Calculated properties

PBEsol+SOC run on Cs1 Mo1 O3 in P2_1/m, monoclinic finished: magnetic moment = 0.2 μB per atom
r2SCAN run on Co3 Fe1 Pd2 in P3m1, trigonal, (11-20) surface, thickness t = 7.8 Å finished: magnetic moment = 1.6 μB per atom
HISS run on HoAu2 in I4/mmm, (001) surface, 4.5 Å film finished: magnetic moment = 1.4 μB per atom
HSE06 run on Cu1 Fe2 Rh3 in P-3m1, trigonal finished: magnetic moment = 1.6 μB per atom
r2SCAN run on Mn2 Pt5 Zn1 in Pbam, orthorhombic, (100) surface, thickness t = 5.4 Å finished: magnetic moment = 1.1 μB per atom
HSE06 run on Cr1 Ni5 in P4/mmm, tetragonal (remark: doubtful) finished: magnetic moment = 1.1 μB per atom
PBEsol run on Cr1 N3 Ti1 Zr1 in I4mm, tetragonal, (110) surface, thickness t = 6.5 Å finished: magnetic moment = 0.4 μB per atom
PBEsol run on Cu5 Ni1 Pt2 in R3m, rhombohedral finished: magnetic moment = 0.1 μB per atom
r2SCAN run on Co4 Ni1 Pd1 in Amm2, orthorhombic, (010) surface, thickness t = 3.8 Å finished: magnetic moment = 1.6 μB per atom
r2SCAN run on Fe1 La1 Ru1 Si2 in I-4m2, tetragonal, (100) surface, thickness t = 6.2 Å finished: magnetic moment = 0.5 μB per atom
HSE06+D3(BJ) run on Pt1 S1 Se3 V1 in Cm, monoclinic, atomically thin sheet, 1-layer finished: magnetic moment = 0.2 μB per atom
r2SCAN run on Fe5PtPdNi3 in P4mm, (110) surface, 5.5 Å film finished: magnetic moment = 1.8 μB per atom
BLYP run on Cd1 Co2 F6 in P-31m, trigonal finished: magnetic moment = 0.7 μB per atom
LDA run on Cu2 Fe1 Ni1 in P4mm, tetragonal finished: magnetic moment = 0.7 μB per atom
HSE12s run on Al2 Co3 Ni1 in P4/mmm, tetragonal (remark: doubtful: the cell isn't fully relaxed) finished: magnetic moment = 1.1 μB per atom
rVV10 run on VSe2 in P-6m2 finished: magnetic moment = 0.3 μB per atom